DFT results

At the HSE level, an O vacancy with added NH near the interface of amorphous HfO2 on amorphous InGaZn4O7 (0.2 Å into the amorphous HfO2 from interface 1) (remark: one site in one model; the defect moves or rebonds away from this site; a lower structure may be missing; the passivant doesn't stay bonded at the defect; includes a wider rearrangement of the stack; not checked against measurements) shows a passivation reaction energy (negative if exothermic) exchanging atoms with N2 molecules and H2 molecules, Fermi level at mid-gap of amorphous InGaZn4O7 of 1.68 eV and a passivation reaction energy using NH3 as the source and giving off H2 (negative for exothermic), with EF at mid-gap of amorphous InGaZn4O7 of 2.79 eV.
According to HSE06 on r2SCAN geometries, an O atom (bonded to 1 In and 2 Zn; 2.78 Å from the defect) at an O vacancy holding one H (charge -1; as H on metal; the missing O was bonded to 2 In and 2 Zn; nearest metals Zn at 1.9 Å, In at 2.1 Å, In at 2.1 Å, Zn at 2.5 Å and In at 3.2 Å) in non-crystalline In–Ga–Zn oxide with [In]:[Ga]:[Zn] = 5:1:6 (remark: such values missed their lab check; a learned potential made the glass; it may ionize in a larger cell; metals trap two of the electrons, and in HSE06 such forms are almost never as stable as charge +1) has a ¹⁷O NMR quadrupolar coupling parameter C_Q of 3.67 MHz.
According to PBE0-D3(BJ)//ωB97X-D3(BJ), the dissociative attachment process e + CF3CH2CHF2 → F + CF3CH2CHF⁻ in the gas phase (parent molecule: 1,1,1,3,3-pentafluoropropane) (remark: not checked against measurements) has a 0 K thermochemical limit for the reaction of 4.38 eV.
According to LAK, oxygen interstitial in an ruthenium(0001)/amorphous HfO2/ruthenium(0001) stack (in the electrode, 3.5 Å from interface 1, 10.5×10¹³ cm⁻²) (remark: one site in one model; only its sign was checked against measurements) has a change in n-type Schottky barrier height, ΔSBH_n (positive with rising EWF) of 0.04 eV.
According to r2SCAN-D4//ωB97X-D3(BJ), the gas-phase oxidative addition Rh(MeCp) + NH3 → RhH(MeCp)(NH2) (remark: the same calculation in ωB97M-V missed its lab check on transition metals' reaction enthalpies) has a H(products) − H(reactants) at 298 K of -173.4 kJ/mol.
At the HSE level, Gd/F co-substituted tetragonal ZrO2 of space group P42/nmc, with Gd on 3.12% of cation sites and F on 1.56% of anion sites (cell and ions relaxed to zero stress, single Zr31GdO63F SQS cell) (remark: not checked against measurements) shows an ε∞ (mean) of 4.69.
According to r²SCAN, an O atom (bonded to 1 Ga and 3 Zn at 1.83 to 2.19 Å) in non-crystalline In–Ga–Zn oxide with [In]:[Ga]:[Zn] = 2:3:1 (undefected host, quenched structure no. 2) (remark: such values missed their lab check; a learned potential made the glass; the sign means little, as η is near 1) has a ¹⁷O NMR quadrupolar coupling parameter C_Q of -2.51 MHz and a ηQ of 0.94.
At the HSE06 ΔSCF on r2SCAN+rVV10 geometries level, an In atom (in Cl3In; bonded to 3 Cl, and to Si of the surface) of reacted InCl3 (inserted into a surface Si-Si bond) on 2×1-reconstructed Si(100) slab with both atoms of every dimer singly H-terminated (adsorbed at an areal density of 0.85/nm²) (remark: its lab check passed, but had no case like this; its calibration, in a metal, may not carry over; other products may be lower) shows an In 3d5/2 core-level binding energy (CLBE, from the surface's pre-adsorption vacuum level, aligned to one measured peak) of 449.65 eV.
According to ωB97M-V//ωB97X-D3(BJ), gaseous Nb(OEt)4 (name: tetraethoxoniobium) has a weight of Nb-centered 4d orbitals in the vertical-ionization hole orbital of 69 %, a weight of O-centered 2p orbitals in the vertical-ionization hole orbital of 14 %, a weight of Nb-centered 5s orbitals in the vertical-ionization hole orbital of 10 % and a r_rms of the orbital vacated on vertical ionisation of 1.5 angstrom.
At the rev-vdW-DF2//r2SCAN+rVV10 level, the etch step *AlI2 + *I → AlI3(g) (the Al is an adatom, and takes I from the terrace) on Al(111) with 3.6 I per nm² on its terrace (1.10 nm² cell) (remark: not checked against measurements) shows a desorption energy of the product molecule of 1.87 eV.
At the rev-vdW-DF2 level, B substituting for one Mo atom 0.7 Å beneath the stepped Mo(321) surface shows a height h of B above the top atoms of the bare surface of -1.25 angstrom, an off-center displacement of B of 0.66 angstrom, a d_min(B–Mo) of 2.30 angstrom, a Bader charge on B of -0.76 e and a maximum host-atom displacement Δr_max of 0.09 angstrom.
At the PBEsol at r2SCAN's lattice level, a pair made of a C substitutional on O and a C substitutional on O (CO–CO) in ordered Hf0.5Zr0.5O2 (Pc) (polar orthorhombic phase, Hf and Zr in alternate (001) planes, charge -2, at a 4-fold site of O and a 3-fold site of O, C1 symmetry) shows a C–C bond length at the defect of 1.499 angstrom.
According to HSE06 on r2SCAN geometries, an O atom (bonded to 3 Ga at 1.85 to 1.90 Å) (the higher in coupling of 2 such) in a-Ga2O3 (undefected host, quenched structure no. 1) (remark: such values missed their lab check; a learned potential made the glass) has a ¹⁷O NMR quadrupolar coupling parameter C_Q of 5.54 MHz.
According to rev-vdW-DF2, the reaction SiN(C(CH3)(NCH3))(CH3)* → Me-amd* + Si* on Si-terminated CoSi2(111) (Me-amd: N,N'-dimethylacetamidinate) (remark: not checked against measurements) has a surface reaction energy ΔE, each adsorbate in its own cell of 0.47 eV.
According to PBE0-D3(BJ)//ωB97X-D3(BJ), the dissociation of MoCl(CO)3 into Mo(CO)3 and Cl in the gas phase (remark: not checked against measurements) has a 0 K bond dissociation energy of 3.61 eV.
At the HISS level, S-decorated O vacancy near the interface of amorphous Al2O3 on amorphous InGaZnO4 (in the amorphous Al2O3, 0.6 Å away from interface 1) (remark: one site in one model; includes a wider rearrangement of the stack; its depth differs with its charge; the same calculation in HSE06 missed its lab check) shows a thermodynamic charge-state transition energy (+4/+2) measured from the valence band top of amorphous InGaZnO4 of 2.24 eV.
According to r2SCAN+rVV10, the reaction Hf-O + NH3 → Hf-NH2 + H-O of one molecule with one Hf-O bond in HfO2 (amorphous) (for one 2.2 Å bond chosen as representative, with 6 O around the Hf under attack and 4 Hf around the leaving O, at 99°, 102° and 105° to the bond) (remark: not checked against measurements; a learned potential made the glass; other bonds change too; the search is unsure in glasses with a metal) has a pre-reaction complex (PRC) formation energy from the free gas molecule and the empty glass host of -0.57 eV.
According to r2SCAN+rVV10, layer-ordered wurtzite AlN with B on 16.7% of cation sites, all in every second (0001) cation layer (Al40B8N48 cell at its equilibrium lattice parameters) has a static relative permittivity εr normal to c at constant strain of 8.98 and a static dielectric tensor component ε33 at fixed strain of 9.55.
At the ωB97X-D3(BJ) level, the transition state of the gas-phase ligand exchange Ru(CH3)Cp(CO)2 + BH3 → RuHCp(CO)2 + BH2CH3 (singlet PES) shows a magnitude of the imaginary vibrational frequency of 242 cm⁻¹, a Ru–B bond length (additional bond between the reactants) of 2.73 angstrom, a Mayer bond order of the additional Ru–B bond between the two reactants of 0.15 and a Hirshfeld partial charge summed over the first reactant's atoms of 0.47 e.
According to rev-vdW-DF2, AlH(CH3)F on Al-terminated Al3Ta(110) (remark: this method missed its lab check on binding energies) has a ΔG_ads (harmonic approximation, 200 °C, 10 Pa) of -0.63 eV, a ΔG_ads (harmonic approximation, 300 °C, 10 Pa) of -0.36 eV and a ΔG_ads (harmonic approximation, 400 °C, 10 Pa) of -0.08 eV.
According to ωB97M-V/SMD//B3LYP-D4, the aqueous-phase reaction of OH⁻ with SiH2(SiH3)-SiH3 (Si cluster model) that breaks the Si-Si bond (plus 3 explicit H2O, etchant conc. 1 M, proceeding associatively) (remark: this method missed its lab check) has a gas-phase electronic energy component of the Gibbs free energy of activation at 25 °C of -77.2 kJ/mol, a continuum solvation component of the Gibbs free energy barrier at 25 °C of 68.4 kJ/mol, a zero-point correction to the Gibbs free energy barrier at 25 °C of 11.3 kJ/mol, a thermal enthalpy contribution to the Gibbs free energy of activation at 25 °C of -1.0 kJ/mol and a −TΔS‡ at 25 °C of 52.5 kJ/mol.
According to LAK ΔSCF on r2SCAN geometries, an In atom (neighbours O at 2.06, 2.07, 2.11, 2.19 and 2.26 Å; nearest metal Ga at 3.04 Å) in amorphous In-Ga oxide (In:Ga = 3:1) (defect-free, quenched sample 4) (remark: not checked against measurements; a learned potential made the glass) has an In 3d core-level binding energy shift relative to the In average in the defect-free film of 0.14 eV.
At the r2SCAN-D4//ωB97X-D3(BJ) level, F-atom loss on electron ionization of gaseous GeFBr2 (products: GeBr2⁺ + F + 2 e⁻) (remark: not checked against measurements) shows a 0 K thermochemical limit for the reaction of 12.94 eV.
According to a collision-limit estimate on ωB97M-V//PBE0-D3(BJ), the gas-phase reaction TaCl3(OiPr)2 → TaCl2(OiPr)2 + Cl (remark: not checked against measurements) has a log10(k∞,max/s⁻¹) at 200 °C of -26.7, a log10(k∞,max/s⁻¹) at 300 °C of -19.0 and a log10(k∞,max/s⁻¹) at 400 °C of -13.5.
At the LC-ωPBE-D3(BJ)/SMD//B3LYP-D4 level, the aqueous cleavage of the Si-H bond of Si(SiH3)(CH3)(OH)-H (a cluster model of silicon with carbon) by HF (plus 3 explicit H2O, etchant conc. 1 M, proceeding associatively) (remark: this method missed its lab check; the change with temperature is unreliable) shows a log10 of the Eyring rate constant per bond (s⁻¹) at 80 °C and 1 M etchant of 0.5.
According to r2SCAN + Landauer transport, the Σ57 (445)[1-10] symmetric tilt grain boundary in CsCl-type RuAl (remark: this method missed its lab check on pure metals' clean boundaries) has a RA product of 1.39 fΩ m², a mean electron reflectance of 65.9 % and a conductance per area from the Landauer formula of 0.4730 ×10¹⁵ S/m².
At the r2SCAN+rVV10 level, the etch step (*Ge)GeF3 + HCl(g) → *GeH + GeClF3(g) (HCl breaking the last Ge-Ge back bond; once the site has reacted with 2 HF) on H-Ge(100) surface (2×1, 1 H on each dimer atom) (1.28 nm² surface cell) (remark: this method missed its lab check on barriers; may include the relief of strain in an etched pit; other bonds change too) shows a reverse activation barrier measured from an intermediate state of 0.61 eV.
At the r2SCAN+rVV10 level, a capacitor at V = 0 (film: wurtzite Al0.75Y0.25N (0001), both electrodes: NbN (111) with Nb termination) (8 cation layers thick, ordered alloy with minority cations in zigzag chains, rock-salt NbN strained to match the film, abrupt interfaces, single domain) (remark: not checked against measurements; the electrode is strained by up to 7.4%; an electrode reconstructed) shows a normalized out-of-plane polarization P/P_bulk in the middle of the film of 100 %.
According to ωB97M-V//PBE0-D3(BJ), gaseous Cr(guan)3 (guan: N,N'-diisopropyl-2-dimethylamidoguanidinato) has a ground-state spin multiplicity (2S+1) of 4.
According to r²SCAN, Cu4Lu3Ge4 (Immm) (crystal structure from r²SCAN, cell edges a, b, c in order of increasing length) has a ⟨vF⟩ of 6.70 ×10⁵ m/s.
According to transition-state theory on r2SCAN+rVV10, one H2O molecule in reduced-density amorphous SiO2 (at the bottleneck of one simulation cell, within a ring of 9 Si and 9 O, centered 2.33 Å from the nearest atom of the unperturbed glass, shortest contact H···O 1.86 Å) (remark: not checked against measurements; the glass is a bond-switching model; uncertain by an order of magnitude or more; a real film may be far more permeable) has a decadic logarithm of the gas permeability coefficient in mol·m⁻¹·s⁻¹·Pa⁻¹ for that cell at infinite dilution and 200 °C of -15.8, a decadic logarithm of the gas permeability coefficient in mol·m⁻¹·s⁻¹·Pa⁻¹ for that cell at infinite dilution and 400 °C of -15.6 and a decadic logarithm of the gas permeability coefficient in mol·m⁻¹·s⁻¹·Pa⁻¹ for that cell at infinite dilution and 900 °C of -15.2.
At the GGA-PBEsol level, Y,Ce-codoped polar orthorhombic (Pca2_1) HfO2 with Y on 12.5% and Ce on 6.25% of the cation sites and compensating vacancies on 3.12% of the O sites (fully relaxed, one Hf26Y4Ce2O62 special quasirandom structure (SQS), single-domain, x_1 along the long axis and x_3 along P, with P referenced to fluorite) (remark: not checked against measurements; the polar phase is strongly distorted) shows a piezoelectric modulus e33 of -0.51 C m⁻², a piezoelectric modulus e31 of -0.17 C m⁻², a piezoelectric modulus e32 of -0.73 C m⁻², a piezoelectric modulus e15 of 0.22 C m⁻² and a piezoelectric modulus e24 of 0.56 C m⁻².